1. O-vacancy defect near the interface between Al2O3 and Al0.25Ga0.75N(0001), N-face (000-1) Al0.25Ga0.75N/a-Al2O3 interface 2, site 1.1 Å into the Al2O3, bonded to 3 Al: DFT-HSE06 (remark: one site in one model; one charge is only metastable; the glass itself may hold the carrier; the defect moves or rebonds away from this site; this method missed its lab check) thermodynamic charge transition level ε(0/-1) referenced to the Al0.25Ga0.75N valence band maximum 3.99 eV, trap level (0/-1) below EC of Al0.25Ga0.75N -0.28 eV, (0/-1) charge transition level above the VBM of amorphous Al2O3 4.93 eV, depth of the (0/-1) defect level below the conduction band edge of amorphous Al2O3 0.51 eV